Calculated properties

Sc$_{2}$CoP (Amm2)
functional: r2SCAN
field gradient Vzz (Co): 4.66 ×10²¹ V/m²
field gradient's asymmetry (Co): 0.54
quadrupole coupling size (Co): 47.4 MHz
highest NQR line (Co): 9.84 MHz
field gradient Vzz (P): -1.99 ×10²¹ V/m²
field gradient's asymmetry (P): 0.17

NbV$_{2}$Mo$_{3}$ (P4/mmm)
functional: r2SCAN
mean Bader basin volume (Nb): 14.6 Å³
mean Bader basin volume (V): 11.0 Å³
mean Bader basin volume (Mo): 18.0 Å³

V$_{3}$Rh$_{3}$Pt$_{2}$ (Immm)
functional: r2SCAN
states at the Fermi level per eV per atom of its element (V 3d): 0.98
states at the Fermi level per eV per atom of its element (Rh 4d): 0.39
states at the Fermi level per eV per atom of its element (Pt 5d): 0.27

LaPdGeN (P4/nmm)
functional: r2SCAN
volume: 17.6 Å³/atom

TlDy2CuS4 (Cmcm)
functional: r2SCAN
formation energy: -1.69 eV/atom

Rb$_{2}$PtC$_{2}$ (P$\bar{3}$m1)
functional: r2SCAN
distance to the next valence band: 0.00 eV

Ba3Pt2As4 (C2/m)
functional: r2SCAN+rVV10
unscreened plasma energy of free electrons: 2.28 eV
least unscreened plasma energy over polarisations: 1.25 eV
lowest plasmon: 12.14 eV
sunlight absorbed by an opaque piece: 59 %
daylight through a 10 nm film: 32 %
width of hyperbolic range: 0.05 eV

YbRh$_{2}$Si$_{2}$ (I4/mmm)
functional: r2SCAN
unscreened plasma energy of free electrons: 3.99 eV
least unscreened plasma energy over polarisations: 3.54 eV
lowest plasmon: 16.94 eV
plasmonic quality −ε1/ε2 at 633 nm: 0.10
sunlight absorbed by an opaque piece: 41 %
daylight through a 10 nm film: 30 %

TlNiNpSe3 (P21/m)
functional: r2SCAN+rVV10
electrons per atom (filled shells, Tl 6s): 1.9
band centre from the Fermi level (filled shells, Tl 6s): -4.83 eV
electrons per atom (filled shells, Tl 6p): 0.9
electrons per atom (filled shells, Ni 3d): 8.7
band centre from the Fermi level (filled shells, Ni 3d): -2.14 eV
electrons per atom (filled shells, Np 6d): 2.2

Sc$_{6}$Sn$_{2}$CO (Fm$\bar{3}$m)
functional: r2SCAN
bulk modulus: 106 GPa

Rb2W2O7 (Pbam)
functional: r2SCAN
cohesive energy with spin-orbit coupling: 5.70 eV/atom

Si (Pbam)
functional: r2SCAN
distance to the next valence band: 0.00 eV